Calculated properties

PBEsol gives cubic barium metaplumbate a cell length a of 4.293 Å, a D_calc of 8.241 g/cc and a mean nearest-neighbour distance of 2.324 Å. Experimentally, it has a = 4.273 Å (cubic perovskite) and a density of 8.3 g/cm³ (perovskite). PBEsol gives V2CO (R-3m) (at 6 GPa) a cell length a of 2.905 Å, a lattice constant c of 14.48 Å, a D_calc of 6.115 g/cc, a mean nearest-neighbour distance of 2.020 Å, a shortest V nearest-neighbour distance of 1.969 Å and a maximum first-shell bond length around vanadium of 2.174 Å.